| formula | space group | functional | remark | formation energy [eV/atom] |
|---|---|---|---|---|
| BaAg2SiSe2Te2 | Fmm2 | r2SCAN meta-GGA | - | -0.77 |
| FeCr2Te4 | C2/m, monoclinic | r2SCAN meta-GGA | doubtful: it includes the strain energy of another functional's geometry | -0.22 |